Computed values

We ran HSE on the Mn-Ni-Zn compound MnNiZn$_{2}$ (I4/mmm, no. 139) (at 3 GPa) (remark: doubtful: it relaxed to a cell whose proportions differ from the given one's by over 8%) and found that its density of states within about 0.2 eV of the Fermi level is 0.234 states/eV per atom, its spin polarisation near the Fermi level is 3.55 % and its largest spin moment on one atom is 4.266 μB. When S$_{7}$SeTi$_{2}$Zr$_{2}$ (Cm, no. 8) is calculated with r²SCAN, the volume is 22 Å³/atom.